Simulation summary

With transition-state theory on optB88-vdW//r²SCAN+rVV10, we obtain for HfI4 adsorbed on a full inhibitor layer of butanal (bound by butanal → C4H7O* + ½ H2; 4.0 per nm²), less one molecule per cell, on bare W(110) (1.48 nm² cell, gas at 10 Pa) (remark: not checked against measurements; with estimated vibrations) a log₁₀ of the equilibrium fractional surface coverage of the undissociated molecule at 250 °C, reactions excluded of 0.0.
Calculations on tetrakis(dimethylamido)molybdenum adsorbed on Cu2O(100) with 5.6 bridging OH/nm² (model of native copper oxide) (10 Pa gas pressure, 1.43 nm² cell) with transition-state theory on rev-vdW-DF2//r²SCAN+rVV10 (remark: not checked against measurements) yield a log₁₀ of the equilibrium fractional surface coverage of the undissociated molecule at 250 °C, reactions excluded of -6.3.
Calculations on MoCl5 adsorbed on a full inhibitor layer of (dimethylamino)trimethylsilane (bound by SiMe3(NMe2) + H* → SiC3H9* + C2H7N; 2.8 per nm²) on OH-terminated amorphous SiO2 (4.1 OH nm⁻²) (10 Pa gas pressure, 1.45 nm² cell) with transition-state theory on optB88-vdW//r²SCAN+rVV10 (remark: not checked against measurements; one patch of a glass that a learned potential made; the slab has a lower form; with estimated vibrations) yield a log₁₀ of the equilibrium fractional surface coverage of the undissociated molecule at 400 °C, reactions excluded of -7.9.
Calculations on butylphosphonic acid adsorbed on Mo (110), bare (10 Pa gas pressure, 1.12 nm² cell) with transition-state theory on optB88-vdW//r²SCAN+rVV10 (remark: not checked against measurements) yield a log₁₀ of the equilibrium fractional surface coverage of the undissociated molecule at 250 °C, reactions excluded of 0.0.